First-principles data

With r2SCAN meta-GGA, we obtain for MgHgSi2P4 [I-4] an average volume per atom of 21.0 Å³/atom.